DFT results

CoAl5 in P4/mmm / PBEsol / density of states within about 0.2 eV of the Fermi level: 0.420 states/eV per atom / shear modulus (Hill average): 51.41 GPa / Young's modulus (Hill average): 132.2 GPa / elastic constant C11: 227.2 GPa / elastic constant C12: 45.29 GPa / elastic constant C13: 55.10 GPa
NbSnPtTe6 in R3, -2% biaxial strain in the (0001) plane / rVV10 / density of states within about 0.2 eV of the Fermi level: 0.573 states/eV per atom / energy relative to the unstrained cell: 5.511 meV/atom / mean in-plane stress, positive in tension: -1.382 GPa
Mn2Co4SiGe in P4/mmm / MS0 / density of states within about 0.2 eV of the Fermi level: 0.315 states/eV per atom / spin polarisation near the Fermi level: 99.99 % / largest spin moment on one atom: 3.181 μB
Hg4Ag3 in I4/mmm / AM05 / density of states within about 0.2 eV of the Fermi level: 0.321 states/eV per atom
WSn2S6 in C2/m, +2% uniaxial strain along [010], other dimensions held / rev-vdW-DF2 / density of states within about 0.2 eV of the Fermi level: 0.481 states/eV per atom / energy relative to the unstrained cell: 2.408 meV/atom / uniaxial stress, positive in tension: 1.968 GPa
BaNbP2 in R-3m / optB88-vdW / density of states within about 0.2 eV of the Fermi level: 0.643 states/eV per atom / mean Fermi velocity: 3.631 10⁵ m/s
Mo2TaNbAs6 in Cm, at 6 GPa / HISS / density of states within about 0.2 eV of the Fermi level: 0.283 states/eV per atom
Cu6AlGe in P4/mmm, on the lattice of Cu6InGe / rMS-RPBEl / density of states within about 0.2 eV of the Fermi level: 0.311 states/eV per atom